{"compound": "Ba2ThHfO6", "space_group": "I4/m", "method": "r²SCAN", "CBM effective mass [mₑ]": 0.89}
{"compound": "Cs2ZrGe3O9", "space_group": "P63/m", "method": "r²SCAN", "CBM effective mass [mₑ]": 0.49}
{"compound": "Rh₂Cs₃O₄", "space_group": "Cmcm, orthorhombic", "method": "r²SCAN", "CBM effective mass [mₑ]": 1.50}
{"compound": "C₁₂H₁₇Cl₃N₂Pd", "space_group": "P1̄, triclinic", "method": "r2SCAN+rVV10", "CBM effective mass [mₑ]": 12.00}
{"compound": "CaMg5Cl12", "space_group": "C2/m", "method": "r2SCAN+rVV10", "CBM effective mass [mₑ]": 0.41}
{"compound": "Ga₂MnI₈", "space_group": "C2/m, monoclinic", "method": "r2SCAN+U+rVV10", "CBM effective mass [mₑ]": 0.61}
{"compound": "ZrCr₂O₈", "space_group": "P3̄m1, trigonal", "method": "r2SCAN+rVV10", "CBM effective mass [mₑ]": 1.40}
{"compound": "CuRbCsAs", "space_group": "Ama2, orthorhombic", "method": "r2SCAN+rVV10", "CBM effective mass [mₑ]": 0.50}
{"compound": "MgSrPH", "space_group": "R3̄m, rhombohedral", "method": "r²SCAN", "CBM effective mass [mₑ]": 1.20}
{"compound": "Mo₂TlRbO₈", "space_group": "P3̄m1, trigonal", "method": "r²SCAN", "CBM effective mass [mₑ]": 8.40}
{"compound": "MoGd₂LiO₆", "space_group": "C2/m, monoclinic", "method": "r2SCAN+U", "CBM effective mass [mₑ]": 6.70}
{"compound": "Sr₄BaO₅", "space_group": "C2/m, monoclinic", "method": "r²SCAN", "CBM effective mass [mₑ]": 0.53}
{"compound": "ClO₂NbF₆", "space_group": "Pmmn, orthorhombic", "method": "r2SCAN+rVV10", "CBM effective mass [mₑ]": 8.80}
{"compound": "RhY₆O₁₂", "space_group": "R3̄, rhombohedral", "method": "r²SCAN", "CBM effective mass [mₑ]": 19.00}
{"compound": "Ta₆Mn₂Zn₃O₂₀", "space_group": "P1, triclinic", "method": "r2SCAN+U", "CBM effective mass [mₑ]": 0.93}
{"compound": "C₁₆H₈Br₂O₄", "space_group": "C2/c, monoclinic", "method": "r2SCAN+rVV10", "CBM effective mass [mₑ]": 3.70}
{"compound": "Pb2CoTeO6", "space_group": "R-3", "method": "r2SCAN+U", "CBM effective mass [mₑ]": 0.64}
{"compound": "Li2Zr2Ir2SnGe", "space_group": "P-4m2", "method": "r²SCAN", "CBM effective mass [mₑ]": 1.80}
{"compound": "manganous fluoride", "space_group": "Pbcn, orthorhombic", "method": "r2SCAN+U", "CBM effective mass [mₑ]": 0.52}
{"compound": "AgFeF5", "space_group": "C2/c", "method": "r2SCAN+U", "CBM effective mass [mₑ]": 3.00}
{"compound": "Ag₃TlLi₂Br₆", "space_group": "C2/m, monoclinic", "method": "r2SCAN+rVV10", "CBM effective mass [mₑ]": 0.61}
{"compound": "Ho₂C₃O₉", "space_group": "I2₁3, cubic", "method": "r²SCAN", "CBM effective mass [mₑ]": 4.90}
{"compound": "C11H18N6", "space_group": "P-1", "method": "r2SCAN+rVV10", "CBM effective mass [mₑ]": 4.20}
{"compound": "VCaSrF₆", "space_group": "P3̄1c, trigonal", "method": "r2SCAN+U", "CBM effective mass [mₑ]": 0.57}
{"compound": "cobalt monogermanide", "space_group": "Pnma, orthorhombic", "method": "r²SCAN", "CBM effective mass [mₑ]": 2.00}
{"compound": "ScKRb₂H₆", "space_group": "Fm3̄m, cubic", "method": "r²SCAN", "CBM effective mass [mₑ]": 0.87}
{"compound": "AuGa4S7", "space_group": "Pmn21", "method": "r2SCAN+rVV10", "CBM effective mass [mₑ]": 3.40}
{"compound": "Zr₂LiNa₃O₆", "space_group": "C2/m, monoclinic", "method": "r²SCAN", "CBM effective mass [mₑ]": 1.30}
{"compound": "AuK₂P", "space_group": "Cmcm, orthorhombic", "method": "r2SCAN+rVV10", "CBM effective mass [mₑ]": 0.30}
{"compound": "C6I2F4", "space_group": "P21/c", "method": "r2SCAN+rVV10", "CBM effective mass [mₑ]": 1.10}
{"compound": "antifluorite sodium monosulfide", "space_group": "Fm3̄m, cubic", "method": "r²SCAN", "CBM effective mass [mₑ]": 0.32}
{"compound": "VNiO₄", "space_group": "Imma, orthorhombic", "method": "r2SCAN+U", "CBM effective mass [mₑ]": 2.70}